First-principles data

formula & symmetry & case & theory & lowest zone-centre optic mode frequency (negative when imaginary) [cm^-1] & average κ_L at 300 K [W/mK] & directionally averaged lattice thermal conductivity at 300 K without isotope scattering [W/mK] \\
\hline
Al2GaAs3 & Imm2, no. 44 & at 4 gigapascals & GGA-PBEsol & 74.83 & 39.91 & 40.32 \\